Q: What does HSE06 hybrid DFT give for La substituting for Al neighboring Mg substituting for Al in corundum (Al2O3) (charge 0, spin 1/2, about C1 symmetry, nucleus: O with 2 Al at 1.87 to 1.92 Å, 1 Mg at 2.00 Å, 1 O at 2.12 Å and 1 La at 2.18 Å, 2.12 Å from the atom with the most spin)?
A: The l = 1 component of the spin population in the atom's PAW sphere is 0.357 electrons.

Q: What does HSE06 hybrid DFT give for Ti substituting for Hf neighboring interstitial N in monoclinic HfO2 (charge 0, spin 1/2, about C1 symmetry, nucleus: O with 3 Hf at 2.05 to 2.09 Å, 3.17 Å from the atom with the most spin) (remark: this charge is never the stable one)?
A: The l = 1 component of the spin population in the atom's PAW sphere is 0.022 electrons.

Q: What does HSE06 hybrid DFT give for C substituting for O neighboring Sc substituting for Hf in HfZrO4 (space group Pc) (polar orthorhombic phase, Hf and Zr in alternate (001) planes, charge +2, spin 1/2, on the O site with 1 Hf and 2 Zr at a mean 2.11 Å, about C1 symmetry, nucleus: O with 1 C at 1.41 Å, 2 Zr at 2.19 to 2.35 Å and 1 Hf at 2.25 Å, 1.41 Å from the atom with the most spin)?
A: The l = 1 component of the spin population in the atom's PAW sphere is 0.038 electrons.

Task: estimate the HSE06 hybrid DFT result for Hf substituting for Si neighboring interstitial Na in alpha-quartz SiO2 (space group P3221) (charge 0, spin 1/2, about C1 symmetry, nucleus: O with 2 Si at 1.61 Å, 3.35 Å from the atom with the most spin) (remark: this charge is never the stable one).
Answer: l = 1 component of the spin population in the atom's PAW sphere 0.005 electrons